Relaxed structures from a DFT study of interstitial B at the Σ5 (210)[001] symmetric tilt grain boundary in CsCl-type NiAl; one B atom per 0.37 nm² of boundary, pulled along its normal at 0 K with the lateral lattice held, 88-site bicrystal 5.7 Å across at its narrowest with boundaries 14 Å apart

They can include metastable forms, forms that only their symmetry keeps from distorting, and reference structures, such as a clean host or a free molecule. Many lattices were held, and may come from another functional. Learned potentials proposed many of the starting structures, and made any amorphous part.

A periodic cell (44 Al and 44 Ni atoms), relaxed in PBEsol with the lattice held, which leaves a tensile stress of 15.8 GPa along z:
88
Lattice="5.7258 0 0 2.8629 6.4016 0 0 0 31.4354" pbc="T T T"
Al 3.571 4.043 0.817
Al 6.433 4.043 0.817
Ni 5.002 5.824 1.773
Ni 7.865 5.824 1.773
Al 0.708 1.382 2.104
Al 3.571 1.382 2.105
Ni 2.14 3.301 2.858
Ni 5.002 3.301 2.86
Al 3.57 5.273 3.703
Al 6.434 5.273 3.703
Ni 2.139 0.874 4.244
Ni 5.002 0.875 4.244
Al 3.57 2.797 5.011
Al 6.434 2.798 5.011
Ni 2.139 4.753 5.758
Ni 5.002 4.752 5.756
Al 0.707 0.331 6.377
Al 3.57 0.33 6.377
Ni 2.138 2.275 7.128
Ni 5.001 2.275 7.126
Al 3.569 4.235 7.809
Al 6.432 4.235 7.809
Ni 5.001 6.2 8.463
Ni 7.863 6.199 8.462
Al 3.569 1.74 9.203
Al 6.431 1.74 9.204
Ni 2.138 3.7 9.861
Ni 4.999 3.701 9.861
Al 3.568 5.67 10.571
Al 6.432 5.67 10.571
Ni 2.137 1.221 11.316
Ni 4.999 1.221 11.317
Al 3.568 3.199 11.949
Al 6.431 3.199 11.948
Ni 4.999 5.166 12.674
Ni 7.862 5.165 12.675
Al 0.705 0.709 13.397
Al 3.568 0.709 13.398
Ni 2.136 2.682 13.983
Ni 5 2.681 13.984
Al 3.568 4.554 14.756
Al 6.43 4.554 14.757
Ni 2.136 0.073 15.35
Ni 4.999 0.072 15.351
Al 2.14 2.353 16.534
Al 5.003 2.353 16.536
Ni 0.708 0.571 17.491
Ni 3.57 0.572 17.49
Al 5.002 5.014 17.827
Al 7.865 5.014 17.824
Ni 3.57 3.094 18.579
Ni 6.434 3.095 18.578
Al 2.14 1.122 19.421
Al 5.003 1.122 19.421
Ni 3.57 5.522 19.964
Ni 6.435 5.522 19.965
Al 2.14 3.599 20.729
Al 5.003 3.599 20.728
Ni 3.572 1.644 21.473
Ni 6.434 1.643 21.474
Al 5.003 6.066 22.096
Al 7.866 6.066 22.096
Ni 3.572 4.122 22.843
Ni 6.435 4.122 22.845
Al 2.141 2.162 23.526
Al 5.004 2.162 23.526
Ni 0.71 0.197 24.182
Ni 3.572 0.198 24.182
Al 2.141 4.656 24.921
Al 5.004 4.656 24.921
Ni 3.573 2.696 25.58
Ni 6.436 2.696 25.578
Al 2.142 0.727 26.29
Al 5.004 0.727 26.289
Ni 3.573 5.176 27.032
Ni 6.436 5.176 27.033
Al 2.142 3.198 27.667
Al 5.005 3.198 27.666
Ni 0.711 1.232 28.393
Ni 3.574 1.231 28.394
Al 5.005 5.688 29.114
Al 7.868 5.688 29.115
Ni 3.574 3.716 29.701
Ni 6.436 3.716 29.701
Al 2.142 1.843 30.474
Al 5.005 1.843 30.475
Ni 3.574 6.324 31.068
Ni 6.436 6.324 31.068

A periodic cell (44 Al and 44 Ni atoms), relaxed in PBEsol with the lattice held, which leaves a tensile stress of 18.9 GPa along z:
88
Lattice="5.7258 0 0 2.8629 6.4016 0 0 0 32.3006" pbc="T T T"
Al 3.573 3.968 0.861
Al 6.436 3.969 0.859
Ni 5.006 5.767 1.824
Ni 7.868 5.767 1.824
Al 0.711 1.319 2.25
Al 3.574 1.32 2.251
Ni 2.142 3.256 2.941
Ni 5.006 3.256 2.939
Al 3.573 5.233 3.807
Al 6.436 5.234 3.808
Ni 2.14 0.832 4.396
Ni 5.004 0.832 4.399
Al 3.572 2.778 5.161
Al 6.435 2.778 5.161
Ni 2.139 4.745 5.923
Ni 5.003 4.745 5.924
Al 0.708 0.332 6.563
Al 3.57 0.333 6.563
Ni 2.139 2.292 7.34
Ni 5.002 2.291 7.336
Al 3.57 4.257 8.022
Al 6.433 4.258 8.022
Ni 5 6.229 8.687
Ni 7.863 6.229 8.688
Al 3.569 1.779 9.451
Al 6.432 1.779 9.45
Ni 2.137 3.744 10.118
Ni 5 3.745 10.121
Al 3.568 5.724 10.842
Al 6.431 5.725 10.843
Ni 2.136 1.288 11.605
Ni 5 1.289 11.607
Al 3.567 3.274 12.269
Al 6.431 3.275 12.27
Ni 4.998 5.255 12.984
Ni 7.862 5.256 12.984
Al 0.705 0.81 13.728
Al 3.567 0.809 13.727
Ni 2.137 2.791 14.369
Ni 4.999 2.79 14.368
Al 3.568 4.684 15.107
Al 6.43 4.683 15.106
Ni 2.138 0.218 15.724
Ni 4.999 0.218 15.723
Al 2.142 2.429 17.011
Al 5.005 2.429 17.009
Ni 0.71 0.631 17.974
Ni 3.573 0.631 17.974
Al 5.005 5.078 18.4
Al 7.867 5.078 18.402
Ni 3.572 3.142 19.091
Ni 6.437 3.142 19.09
Al 2.142 1.164 19.958
Al 5.005 1.165 19.958
Ni 3.574 5.566 20.548
Ni 6.438 5.565 20.548
Al 2.144 3.619 21.312
Al 5.006 3.619 21.313
Ni 3.576 1.652 22.074
Ni 6.438 1.652 22.074
Al 5.007 6.065 22.715
Al 7.87 6.064 22.715
Ni 3.576 4.105 23.49
Ni 6.439 4.105 23.489
Al 2.145 2.139 24.173
Al 5.009 2.139 24.173
Ni 0.715 0.168 24.839
Ni 3.578 0.168 24.838
Al 2.146 4.618 25.602
Al 5.009 4.618 25.602
Ni 3.579 2.653 26.269
Ni 6.441 2.652 26.27
Al 2.147 0.673 26.994
Al 5.009 0.672 26.994
Ni 3.578 5.108 27.756
Ni 6.441 5.108 27.756
Al 2.147 3.123 28.42
Al 5.01 3.123 28.419
Ni 0.716 1.143 29.136
Ni 3.579 1.142 29.136
Al 5.01 5.588 29.878
Al 7.873 5.588 29.878
Ni 3.578 3.608 30.519
Ni 6.441 3.608 30.518
Al 2.147 1.714 31.257
Al 5.01 1.714 31.257
Ni 3.577 6.179 31.874
Ni 6.441 6.18 31.873

A periodic cell (44 Al and 44 Ni atoms), relaxed in PBEsol with the lattice held, which leaves a tensile stress of 19.9 GPa along z:
88
Lattice="5.7258 0 0 2.8629 6.4016 0 0 0 32.7332" pbc="T T T"
Al 3.573 3.97 0.904
Al 6.436 3.97 0.905
Ni 5.006 5.79 1.853
Ni 7.868 5.79 1.852
Al 0.711 1.333 2.371
Al 3.574 1.332 2.371
Ni 2.143 3.28 2.996
Ni 5.004 3.28 2.995
Al 3.573 5.251 3.865
Al 6.436 5.251 3.865
Ni 2.14 0.842 4.508
Ni 5.003 0.84 4.511
Al 3.572 2.803 5.246
Al 6.434 2.803 5.244
Ni 2.139 4.771 6.008
Ni 5.003 4.772 6.009
Al 0.708 0.361 6.671
Al 3.571 0.361 6.672
Ni 2.139 2.329 7.442
Ni 5.002 2.329 7.442
Al 3.57 4.295 8.129
Al 6.433 4.295 8.129
Ni 5 6.267 8.807
Ni 7.864 6.267 8.809
Al 3.569 1.822 9.566
Al 6.433 1.823 9.566
Ni 2.136 3.789 10.246
Ni 5 3.787 10.242
Al 3.568 5.77 10.975
Al 6.431 5.77 10.976
Ni 2.137 1.342 11.727
Ni 4.999 1.344 11.727
Al 3.567 3.327 12.422
Al 6.429 3.327 12.423
Ni 4.997 5.312 13.131
Ni 7.862 5.31 13.129
Al 0.703 0.874 13.864
Al 3.567 0.874 13.863
Ni 2.136 2.853 14.559
Ni 4.998 2.853 14.557
Al 3.567 4.762 15.269
Al 6.43 4.762 15.267
Ni 2.136 0.313 15.869
Ni 4.998 0.313 15.87
Al 2.138 2.433 17.272
Al 5.001 2.433 17.271
Ni 0.706 0.612 18.219
Ni 3.569 0.613 18.219
Al 5.001 5.071 18.74
Al 7.864 5.07 18.74
Ni 3.57 3.124 19.363
Ni 6.432 3.123 19.361
Al 2.139 1.152 20.232
Al 5.002 1.152 20.233
Ni 3.571 5.562 20.877
Ni 6.433 5.562 20.877
Al 2.14 3.6 21.613
Al 5.002 3.6 21.613
Ni 3.572 1.631 22.375
Ni 6.434 1.632 22.376
Al 5.004 6.042 23.039
Al 7.866 6.042 23.039
Ni 3.572 4.073 23.808
Ni 6.435 4.073 23.807
Al 2.141 2.107 24.498
Al 5.004 2.107 24.498
Ni 0.71 0.135 25.175
Ni 3.573 0.134 25.177
Al 2.142 4.58 25.934
Al 5.005 4.58 25.934
Ni 3.574 2.616 26.612
Ni 6.437 2.614 26.614
Al 2.143 0.633 27.342
Al 5.005 0.633 27.341
Ni 3.574 5.06 28.096
Ni 6.438 5.061 28.095
Al 2.144 3.076 28.79
Al 5.007 3.076 28.79
Ni 0.713 1.092 29.495
Ni 3.575 1.092 29.496
Al 5.007 5.529 30.23
Al 7.87 5.529 30.231
Ni 3.576 3.551 30.923
Ni 6.439 3.552 30.925
Al 2.144 1.642 31.633
Al 5.007 1.642 31.634
Ni 3.576 6.092 32.237
Ni 6.438 6.091 32.237

A periodic cell (44 Al and 44 Ni atoms), relaxed in PBEsol with the lattice held, which leaves a tensile stress of 20.2 GPa along z:
88
Lattice="5.7258 0 0 2.8629 6.4016 0 0 0 32.9495" pbc="T T T"
Al 3.571 3.995 0.941
Al 6.434 3.994 0.94
Ni 5.003 5.824 1.876
Ni 7.865 5.825 1.875
Al 0.708 1.361 2.442
Al 3.571 1.361 2.444
Ni 2.139 3.313 3.028
Ni 5.003 3.313 3.031
Al 3.57 5.28 3.902
Al 6.433 5.281 3.903
Ni 2.137 0.865 4.577
Ni 5.001 0.866 4.576
Al 3.569 2.835 5.292
Al 6.432 2.835 5.293
Ni 4.999 4.803 6.058
Ni 7.863 4.803 6.057
Al 0.705 0.392 6.731
Al 3.568 0.391 6.731
Ni 2.137 2.362 7.49
Ni 4.999 2.363 7.491
Al 3.567 4.327 8.186
Al 6.43 4.327 8.186
Ni 4.998 6.299 8.868
Ni 7.861 6.299 8.869
Al 3.566 1.856 9.621
Al 6.429 1.856 9.622
Ni 2.134 3.821 10.307
Ni 4.997 3.82 10.308
Al 3.565 5.802 11.037
Al 6.428 5.803 11.036
Ni 2.133 1.378 11.782
Ni 4.996 1.377 11.782
Al 3.564 3.361 12.493
Al 6.427 3.361 12.494
Ni 4.995 5.344 13.191
Ni 7.858 5.345 13.192
Al 0.701 0.911 13.924
Al 3.564 0.911 13.923
Ni 2.133 2.887 14.639
Ni 4.995 2.887 14.641
Al 3.564 4.804 15.336
Al 6.426 4.804 15.336
Ni 2.134 0.362 15.933
Ni 4.995 0.361 15.934
Al 2.141 2.418 17.412
Al 5.004 2.418 17.414
Ni 0.709 0.589 18.349
Ni 3.572 0.588 18.348
Al 5.004 5.052 18.915
Al 7.866 5.052 18.913
Ni 3.572 3.099 19.502
Ni 6.435 3.1 19.504
Al 2.141 1.132 20.375
Al 5.004 1.132 20.374
Ni 3.573 5.546 21.048
Ni 6.436 5.546 21.047
Al 2.142 3.577 21.766
Al 5.005 3.577 21.766
Ni 3.573 1.609 22.527
Ni 6.437 1.609 22.531
Al 5.006 6.02 23.203
Al 7.869 6.02 23.204
Ni 3.574 4.049 23.967
Ni 6.437 4.049 23.965
Al 2.144 2.084 24.658
Al 5.006 2.084 24.658
Ni 0.712 0.113 25.342
Ni 3.575 0.112 25.344
Al 2.144 4.555 26.095
Al 5.007 4.555 26.097
Ni 3.576 2.59 26.778
Ni 6.439 2.589 26.78
Al 2.145 0.608 27.512
Al 5.007 0.608 27.51
Ni 3.576 5.033 28.255
Ni 6.44 5.033 28.255
Al 2.146 3.05 28.967
Al 5.009 3.05 28.966
Ni 0.714 1.067 29.669
Ni 3.579 1.068 29.667
Al 5.009 5.5 30.395
Al 7.872 5.5 30.397
Ni 3.578 3.524 31.114
Ni 6.44 3.524 31.113
Al 2.146 1.607 31.81
Al 5.009 1.606 31.813
Ni 3.579 6.048 32.406
Ni 6.439 6.047 32.406

A periodic cell (44 Al and 44 Ni atoms), relaxed in RPBE with the lattice held, which leaves a tensile stress of 0.2 GPa along z:
88
Lattice="5.8323 0 0 2.9162 6.5207 0 0 0 29.3764" pbc="T T T"
Al 3.639 4.491 0.754
Al 6.555 4.49 0.754
Ni 5.099 6.298 1.645
Ni 8.013 6.298 1.645
Al 3.64 1.762 1.917
Al 6.555 1.761 1.917
Ni 2.181 3.682 2.678
Ni 5.098 3.682 2.679
Al 3.639 5.642 3.454
Al 6.555 5.642 3.455
Ni 2.181 1.139 3.996
Ni 5.097 1.139 3.996
Al 3.639 3.049 4.66
Al 6.555 3.049 4.66
Ni 5.097 4.977 5.363
Ni 8.013 4.978 5.363
Al 0.723 0.437 5.98
Al 3.639 0.437 5.98
Ni 2.18 2.377 6.603
Ni 5.097 2.377 6.603
Al 3.639 4.344 7.307
Al 6.555 4.344 7.307
Ni 5.097 6.32 7.95
Ni 8.012 6.321 7.95
Al 3.638 1.754 8.59
Al 6.555 1.754 8.589
Ni 2.18 3.725 9.258
Ni 5.097 3.725 9.259
Al 3.638 5.665 9.915
Al 6.554 5.665 9.915
Ni 2.18 1.089 10.568
Ni 5.096 1.09 10.568
Al 3.638 3.057 11.169
Al 6.555 3.057 11.169
Ni 5.096 4.984 11.891
Ni 8.012 4.984 11.891
Al 0.723 0.439 12.543
Al 3.639 0.439 12.542
Ni 2.181 2.4 13.044
Ni 5.096 2.4 13.044
Al 3.639 4.235 13.919
Al 6.555 4.233 13.92
Ni 5.099 6.167 14.341
Ni 8.013 6.167 14.34
Al 2.185 2.024 15.442
Al 5.101 2.025 15.442
Ni 0.726 0.217 16.333
Ni 3.643 0.218 16.334
Al 2.185 4.754 16.605
Al 5.101 4.754 16.605
Ni 3.643 2.833 17.367
Ni 6.559 2.833 17.366
Al 2.185 0.874 18.142
Al 5.102 0.874 18.143
Ni 3.643 5.375 18.683
Ni 6.56 5.376 18.684
Al 2.185 3.466 19.348
Al 5.101 3.466 19.348
Ni 0.727 1.538 20.052
Ni 3.643 1.537 20.051
Al 5.102 6.078 20.668
Al 8.018 6.078 20.668
Ni 3.644 4.138 21.292
Ni 6.56 4.139 21.291
Al 2.186 2.17 21.995
Al 5.102 2.17 21.995
Ni 0.727 0.194 22.639
Ni 3.644 0.193 22.639
Al 2.186 4.76 23.278
Al 5.102 4.76 23.278
Ni 3.644 2.789 23.947
Ni 6.56 2.79 23.947
Al 2.186 0.849 24.603
Al 5.102 0.849 24.603
Ni 3.644 5.424 25.256
Ni 6.561 5.424 25.256
Al 2.186 3.457 25.858
Al 5.102 3.457 25.858
Ni 0.728 1.529 26.579
Ni 3.644 1.53 26.579
Al 5.102 6.075 27.231
Al 8.018 6.075 27.23
Ni 3.644 4.114 27.732
Ni 6.56 4.114 27.732
Al 2.185 2.28 28.608
Al 5.102 2.28 28.608
Ni 0.726 0.347 29.029
Ni 3.643 0.347 29.028

A periodic cell (44 Al and 44 Ni atoms), relaxed in RPBE with the lattice held, which leaves a tensile stress of 6.2 GPa along z:
88
Lattice="5.8323 0 0 2.9162 6.5207 0 0 0 30.2577" pbc="T T T"
Al 3.638 4.388 0.785
Al 6.554 4.387 0.785
Ni 5.097 6.201 1.705
Ni 8.012 6.201 1.705
Al 3.639 1.668 1.985
Al 6.555 1.667 1.986
Ni 2.18 3.596 2.764
Ni 5.098 3.595 2.764
Al 3.638 5.568 3.563
Al 6.555 5.568 3.564
Ni 2.181 1.069 4.118
Ni 5.097 1.07 4.117
Al 3.638 2.991 4.807
Al 6.555 2.99 4.807
Ni 5.096 4.929 5.526
Ni 8.012 4.929 5.527
Al 0.722 0.396 6.157
Al 3.638 0.396 6.157
Ni 2.18 2.346 6.805
Ni 5.096 2.345 6.805
Al 3.638 4.325 7.527
Al 6.554 4.326 7.527
Ni 5.095 6.313 8.18
Ni 8.012 6.313 8.181
Al 3.638 1.754 8.85
Al 6.554 1.755 8.85
Ni 2.18 3.733 9.534
Ni 5.096 3.734 9.535
Al 3.638 5.691 10.202
Al 6.554 5.691 10.202
Ni 2.179 1.126 10.887
Ni 5.096 1.126 10.887
Al 3.638 3.1 11.508
Al 6.554 3.1 11.508
Ni 5.096 5.049 12.234
Ni 8.011 5.049 12.234
Al 0.721 0.5 12.906
Al 3.638 0.5 12.906
Ni 2.18 2.475 13.449
Ni 5.096 2.474 13.449
Al 3.638 4.336 14.294
Al 6.554 4.337 14.294
Ni 5.096 6.275 14.771
Ni 8.013 6.275 14.771
Al 2.183 2.125 15.913
Al 5.099 2.125 15.913
Ni 0.725 0.312 16.835
Ni 3.64 0.312 16.834
Al 2.183 4.846 17.115
Al 5.099 4.846 17.115
Ni 3.641 2.917 17.892
Ni 6.557 2.917 17.892
Al 2.183 0.945 18.693
Al 5.099 0.945 18.692
Ni 3.641 5.444 19.248
Ni 6.557 5.444 19.248
Al 2.183 3.523 19.935
Al 5.1 3.523 19.935
Ni 0.725 1.584 20.657
Ni 3.642 1.585 20.655
Al 5.1 6.118 21.286
Al 8.015 6.119 21.286
Ni 3.642 4.169 21.931
Ni 6.558 4.168 21.933
Al 2.184 2.189 22.656
Al 5.099 2.188 22.656
Ni 0.726 0.202 23.31
Ni 3.642 0.201 23.312
Al 2.184 4.759 23.977
Al 5.099 4.759 23.977
Ni 3.642 2.78 24.665
Ni 6.558 2.781 24.663
Al 2.183 0.823 25.332
Al 5.1 0.823 25.332
Ni 3.641 5.387 26.014
Ni 6.558 5.386 26.013
Al 2.183 3.414 26.638
Al 5.1 3.414 26.638
Ni 0.725 1.464 27.363
Ni 3.642 1.465 27.362
Al 5.1 6.014 28.033
Al 8.016 6.013 28.033
Ni 3.642 4.04 28.579
Ni 6.557 4.04 28.578
Al 2.183 2.177 29.423
Al 5.1 2.176 29.423
Ni 0.726 0.237 29.899
Ni 3.64 0.237 29.899

A periodic cell (44 Al and 44 Ni atoms), relaxed in RPBE with the lattice held, which leaves a tensile stress of 10.2 GPa along z:
88
Lattice="5.8323 0 0 2.9162 6.5207 0 0 0 31.139" pbc="T T T"
Al 3.64 4.234 0.815
Al 6.557 4.234 0.815
Ni 5.099 6.05 1.761
Ni 8.015 6.05 1.762
Al 0.725 1.522 2.058
Al 3.641 1.521 2.058
Ni 2.183 3.459 2.839
Ni 5.099 3.459 2.838
Al 3.641 5.455 3.672
Al 6.557 5.455 3.672
Ni 2.182 0.968 4.226
Ni 5.099 0.967 4.226
Al 3.641 2.908 4.957
Al 6.557 2.908 4.958
Ni 2.182 4.873 5.698
Ni 5.098 4.873 5.698
Al 0.724 0.353 6.328
Al 3.64 0.352 6.328
Ni 2.182 2.318 7.03
Ni 5.098 2.317 7.03
Al 3.64 4.306 7.742
Al 6.556 4.306 7.742
Ni 5.098 6.3 8.403
Ni 8.013 6.3 8.403
Al 3.64 1.751 9.111
Al 6.555 1.751 9.111
Ni 2.181 3.737 9.791
Ni 5.097 3.737 9.793
Al 3.639 5.721 10.486
Al 6.555 5.721 10.486
Ni 2.18 1.174 11.199
Ni 5.098 1.174 11.201
Al 3.638 3.167 11.844
Al 6.555 3.168 11.844
Ni 5.097 5.146 12.571
Ni 8.013 5.146 12.572
Al 0.723 0.603 13.269
Al 3.639 0.602 13.268
Ni 2.181 2.596 13.859
Ni 5.097 2.596 13.858
Al 3.639 4.488 14.664
Al 6.554 4.488 14.663
Ni 5.097 6.437 15.203
Ni 8.013 6.436 15.203
Al 2.184 2.278 16.384
Al 5.1 2.278 16.383
Ni 0.724 0.462 17.331
Ni 3.642 0.463 17.331
Al 5.1 4.991 17.627
Al 8.016 4.991 17.629
Ni 3.642 3.054 18.407
Ni 6.557 3.054 18.407
Al 2.184 1.059 19.241
Al 5.1 1.058 19.242
Ni 3.643 5.545 19.797
Ni 6.558 5.546 19.797
Al 2.184 3.605 20.526
Al 5.101 3.604 20.527
Ni 3.642 1.639 21.267
Ni 6.559 1.639 21.267
Al 5.101 6.16 21.898
Al 8.018 6.16 21.898
Ni 3.643 4.194 22.599
Ni 6.56 4.195 22.599
Al 2.185 2.207 23.312
Al 5.102 2.207 23.311
Ni 0.728 0.213 23.973
Ni 3.644 0.213 23.972
Al 2.185 4.762 24.68
Al 5.102 4.762 24.68
Ni 3.644 2.777 25.361
Ni 6.56 2.776 25.362
Al 2.186 0.793 26.055
Al 5.102 0.792 26.055
Ni 3.644 5.339 26.768
Ni 6.56 5.339 26.769
Al 2.186 3.345 27.413
Al 5.102 3.345 27.413
Ni 0.728 1.367 28.14
Ni 3.644 1.366 28.141
Al 5.102 5.91 28.837
Al 8.018 5.91 28.837
Ni 3.643 3.917 29.428
Ni 6.56 3.916 29.428
Al 2.186 2.024 30.233
Al 5.102 2.024 30.232
Ni 0.727 0.075 30.773
Ni 3.644 0.076 30.772

A periodic cell (44 Al and 44 Ni atoms), relaxed in RPBE with the lattice held, which leaves a tensile stress of 13.4 GPa along z:
88
Lattice="5.8323 0 0 2.9162 6.5207 0 0 0 32.0203" pbc="T T T"
Al 3.642 4.104 0.844
Al 6.558 4.104 0.846
Ni 5.099 5.923 1.819
Ni 8.017 5.922 1.819
Al 0.726 1.397 2.154
Al 3.642 1.396 2.15
Ni 2.185 3.346 2.913
Ni 5.099 3.346 2.912
Al 3.642 5.36 3.781
Al 6.558 5.359 3.779
Ni 2.184 0.88 4.343
Ni 5.099 0.88 4.344
Al 3.641 2.841 5.109
Al 6.558 2.841 5.109
Ni 2.183 4.832 5.869
Ni 5.099 4.831 5.869
Al 0.725 0.326 6.503
Al 3.64 0.326 6.503
Ni 2.183 2.307 7.259
Ni 5.099 2.307 7.257
Al 3.64 4.302 7.959
Al 6.556 4.302 7.959
Ni 5.097 6.304 8.625
Ni 8.014 6.303 8.623
Al 3.64 1.763 9.371
Al 6.555 1.763 9.371
Ni 2.181 3.756 10.051
Ni 5.097 3.757 10.053
Al 3.638 5.763 10.764
Al 6.555 5.763 10.764
Ni 2.18 1.233 11.511
Ni 5.096 1.234 11.514
Al 3.637 3.245 12.177
Al 6.554 3.245 12.177
Ni 5.096 5.249 12.895
Ni 8.011 5.249 12.897
Al 0.721 0.712 13.63
Al 3.637 0.712 13.63
Ni 2.179 2.723 14.262
Ni 5.096 2.723 14.259
Al 3.637 4.637 15.025
Al 6.553 4.638 15.025
Ni 2.178 0.074 15.624
Ni 5.095 0.073 15.623
Al 2.181 2.413 16.856
Al 5.097 2.413 16.854
Ni 0.722 0.594 17.828
Ni 3.639 0.594 17.828
Al 5.097 5.121 18.16
Al 8.013 5.12 18.164
Ni 3.639 3.171 18.923
Ni 6.554 3.171 18.923
Al 2.181 1.157 19.789
Al 5.096 1.156 19.79
Ni 3.639 5.636 20.352
Ni 6.554 5.637 20.354
Al 2.181 3.676 21.119
Al 5.097 3.676 21.12
Ni 3.639 1.685 21.878
Ni 6.556 1.685 21.877
Al 5.098 6.191 22.513
Al 8.015 6.191 22.512
Ni 3.64 4.209 23.27
Ni 6.557 4.21 23.267
Al 2.182 2.214 23.968
Al 5.099 2.214 23.968
Ni 0.725 0.213 24.635
Ni 3.641 0.213 24.635
Al 2.183 4.753 25.381
Al 5.099 4.753 25.381
Ni 3.642 2.759 26.059
Ni 6.558 2.759 26.062
Al 2.184 0.753 26.774
Al 5.1 0.753 26.774
Ni 3.642 5.282 27.523
Ni 6.558 5.282 27.523
Al 2.185 3.271 28.186
Al 5.101 3.271 28.186
Ni 0.727 1.267 28.907
Ni 3.643 1.267 28.908
Al 5.102 5.804 29.641
Al 8.017 5.804 29.641
Ni 3.643 3.793 30.27
Ni 6.559 3.793 30.271
Al 2.186 1.879 31.035
Al 5.102 1.879 31.036
Ni 3.644 6.442 31.633
Ni 6.561 6.443 31.634

A periodic cell (44 Al and 44 Ni atoms), relaxed in RPBE with the lattice held, which leaves a tensile stress of 15.8 GPa along z:
88
Lattice="5.8323 0 0 2.9162 6.5207 0 0 0 32.9016" pbc="T T T"
Al 3.64 4.054 0.9
Al 6.557 4.054 0.9
Ni 5.099 5.907 1.868
Ni 8.014 5.908 1.869
Al 0.724 1.366 2.35
Al 3.641 1.367 2.35
Ni 2.182 3.339 3.003
Ni 5.099 3.339 3.005
Al 3.64 5.352 3.888
Al 6.556 5.352 3.888
Ni 2.181 0.862 4.531
Ni 5.098 0.861 4.531
Al 3.639 2.852 5.266
Al 6.555 2.852 5.266
Ni 2.181 4.853 6.039
Ni 5.096 4.851 6.036
Al 0.722 0.354 6.706
Al 3.638 0.354 6.705
Ni 2.18 2.355 7.467
Ni 5.096 2.356 7.467
Al 3.638 4.353 8.178
Al 6.553 4.353 8.177
Ni 5.095 6.36 8.862
Ni 8.011 6.358 8.86
Al 3.637 1.829 9.615
Al 6.553 1.829 9.614
Ni 2.178 3.825 10.312
Ni 5.095 3.824 10.314
Al 3.636 5.841 11.036
Al 6.552 5.841 11.036
Ni 2.178 1.327 11.787
Ni 5.094 1.328 11.789
Al 3.635 3.342 12.501
Al 6.551 3.342 12.501
Ni 5.093 5.358 13.197
Ni 8.009 5.359 13.198
Al 0.718 0.835 13.942
Al 3.634 0.835 13.943
Ni 2.176 2.849 14.662
Ni 5.093 2.849 14.662
Al 3.635 4.79 15.364
Al 6.551 4.791 15.364
Ni 2.177 0.246 15.97
Ni 5.093 0.245 15.97
Al 5.095 2.468 17.35
Al 2.178 2.467 17.351
Ni 0.72 0.614 18.318
Ni 3.636 0.614 18.318
Al 5.095 5.155 18.799
Al 8.011 5.155 18.8
Ni 3.636 3.183 19.454
Ni 6.552 3.182 19.454
Al 2.179 1.17 20.337
Al 5.094 1.17 20.338
Ni 3.637 5.661 20.981
Ni 6.553 5.66 20.982
Al 2.18 3.67 21.716
Al 5.095 3.67 21.716
Ni 3.637 1.669 22.488
Ni 6.554 1.67 22.485
Al 5.096 6.168 23.156
Al 8.012 6.168 23.156
Ni 3.638 4.166 23.917
Ni 6.554 4.167 23.915
Al 2.18 2.169 24.627
Al 5.097 2.169 24.627
Ni 0.723 0.163 25.313
Ni 3.639 0.164 25.311
Al 2.181 4.693 26.064
Al 5.097 4.693 26.064
Ni 3.64 2.697 26.763
Ni 6.556 2.697 26.765
Al 2.182 0.681 27.487
Al 5.097 0.681 27.487
Ni 3.64 5.194 28.237
Ni 6.556 5.193 28.238
Al 2.183 3.18 28.952
Al 5.099 3.18 28.952
Ni 0.725 1.163 29.649
Ni 3.641 1.164 29.649
Al 5.099 5.687 30.393
Al 8.015 5.687 30.393
Ni 3.641 3.673 31.115
Ni 6.557 3.673 31.114
Al 2.183 1.731 31.816
Al 5.099 1.731 31.816
Ni 3.64 6.276 32.42
Ni 6.557 6.276 32.42

A periodic cell (44 Al and 44 Ni atoms), relaxed in RPBE with the lattice held, which leaves a tensile stress of 16.5 GPa along z:
88
Lattice="5.8323 0 0 2.9162 6.5207 0 0 0 33.3422" pbc="T T T"
Al 3.64 4.089 0.965
Al 6.557 4.088 0.964
Ni 5.099 5.963 1.91
Ni 8.014 5.964 1.91
Al 0.725 1.408 2.494
Al 3.64 1.409 2.496
Ni 2.182 3.394 3.066
Ni 5.099 3.392 3.069
Al 3.64 5.396 3.957
Al 6.556 5.396 3.957
Ni 2.181 0.894 4.664
Ni 5.098 0.894 4.661
Al 3.64 2.901 5.358
Al 6.555 2.901 5.359
Ni 5.098 4.898 6.134
Ni 8.013 4.9 6.129
Al 0.722 0.402 6.825
Al 3.639 0.402 6.824
Ni 2.181 2.41 7.57
Ni 5.097 2.412 7.572
Al 3.638 4.407 8.29
Al 6.555 4.406 8.289
Ni 5.096 6.412 8.983
Ni 8.012 6.413 8.986
Al 3.638 1.888 9.729
Al 6.554 1.889 9.729
Ni 2.179 3.884 10.442
Ni 5.096 3.884 10.442
Al 3.638 5.901 11.165
Al 6.554 5.902 11.166
Ni 2.179 1.396 11.904
Ni 5.096 1.397 11.905
Al 3.636 3.404 12.651
Al 6.553 3.404 12.652
Ni 5.093 5.422 13.326
Ni 8.012 5.423 13.328
Al 0.72 0.907 14.07
Al 3.636 0.906 14.068
Ni 5.093 2.915 14.847
Ni 2.178 2.913 14.85
Al 3.636 4.877 15.506
Al 6.552 4.876 15.506
Ni 2.179 0.342 16.106
Ni 5.093 0.342 16.104
Al 2.178 2.433 17.637
Al 5.093 2.433 17.637
Ni 0.719 0.559 18.582
Ni 3.636 0.559 18.584
Al 5.093 5.114 19.166
Al 8.01 5.114 19.17
Ni 3.636 3.129 19.74
Ni 6.552 3.13 19.74
Al 2.177 1.126 20.63
Al 5.094 1.126 20.631
Ni 3.636 5.627 21.336
Ni 6.551 5.628 21.332
Al 2.177 3.621 22.032
Al 5.095 3.621 22.032
Ni 3.636 1.622 22.805
Ni 6.552 1.623 22.808
Al 5.095 6.119 23.497
Al 8.01 6.12 23.497
Ni 3.636 4.111 24.243
Ni 6.553 4.109 24.248
Al 2.179 2.114 24.965
Al 5.095 2.115 24.963
Ni 0.721 0.109 25.656
Ni 3.638 0.108 25.657
Al 2.179 4.633 26.403
Al 5.095 4.634 26.403
Ni 3.637 2.639 27.116
Ni 6.555 2.638 27.117
Al 2.179 0.619 27.838
Al 5.096 0.621 27.837
Ni 3.637 5.124 28.58
Ni 6.556 5.126 28.579
Al 2.181 3.117 29.326
Al 5.097 3.117 29.325
Ni 0.722 1.099 29.999
Ni 3.639 1.098 30
Al 5.096 5.616 30.743
Al 8.013 5.616 30.745
Ni 3.639 3.609 31.523
Ni 6.555 3.609 31.524
Al 2.18 1.648 32.179
Al 5.096 1.647 32.18
Ni 3.639 6.182 32.779
Ni 6.553 6.182 32.779
